Calculated properties

low-density amorphous InGaZnO₄ (5.24 g/cm³), O atom (bonded to 2 Ga and 1 Zn; 2.99 Å from the defect) at interstitial H (charge +1; as a hydroxyl; nearest metals In at 2.4 Å, In at 2.6 Å, Ga at 2.9 Å, Ga at 3.0 Å and Zn at 3.2 Å); HSE06 on r2SCAN geometries (remark: such values missed their lab check; a learned potential made the glass); quadrupole coupling C_Q of ¹⁷O: 5.50 MHz